First-principles data

Mo(NH2)(OH)* → Mo(NH2)* + OH* on the Mo/N-terminated β-Mo2N(001) surface was studied in rev-vdW-DF2 (remark: this method missed its lab check; the program warned about an electronic state), where its ETS − EIS, with the adsorbed reactant as initial state equals 1.46 eV.

the reaction CuO(Cp)* → Cu(Cp)* + O* on Cu(111) was studied in optB88-vdW//rev-vdW-DF2 (remark: the same calculation in rev-vdW-DF2 missed its lab check; the saddle has no imaginary mode on a rigid slab), where its ETS − EIS, with the adsorbed reactant as initial state equals 0.30 eV.

A substitutional Mn dopant (Mn_Ru) in Ru (space group P63/mmc, no. 194) was studied in PBEsol + defect scattering theory (remark: it's magnetic in only some functionals), where its average residual resistivity per at.% over crystal directions, dilute limit equals 0.879 μΩ cm per at.%.

The Cu interstitial (Cu_i) in α-quartz SiO2 (space group P3221, no. 154) (in its lowest form at each charge) was studied in HSE06 (remark: a doubtful state; not checked against measurements), where its transition level ε(+1/−1) measured from the VBM equals 5.76 eV, its pressure coefficient of ε(+1/-1) − EV equals 97 meV/GPa and its pressure coefficient of the (+1/-1) transition level relative to the conduction band, as depth below the CBM equals 8 meV/GPa.